Calculated properties

| crystal | case | theory | remark | E$_{ad}$ (negative values indicate attraction to the surface) [eV] |
|---|---|---|---|---|
| acetylacetone (enol) adsorbed on α-cristobalite SiO2(101) with 4.9 Si-CH3 per nm² | coverage 0.61 × 10¹⁴ cm⁻², molecular state | RPA+rSE@PBEsol//r2SCAN+rVV10 | not checked against measurements; at best metastable, as a reacted form is lower in r2SCAN+rVV10 | -0.40 |